Simulation summary

| Compound | Symmetry | System | Functional | Remark | Result |
|---|---|---|---|---|---|
| Pb3Ti2SnO9 | Cm | +0.75% biaxial strain in the (001) plane | PBE | - | mean electron effective mass 0.93 m_e |
| trigonal Al3NP2 | P3m1, trigonal | - | PBEsol | without LO-TO splitting | highest zone-center phonon frequency 666 cm-1 |
| trigonal carborundum | P3m1, trigonal | - | PBEsol | - | energy relative to the P63mc structure 1.08 meV/atom |
| tetragonal Co3NiSi8 | I4/mmm, tetragonal | - | revTPSS | - | density of states within about 0.4 eV of the Fermi level 0.253 states/eV per atom |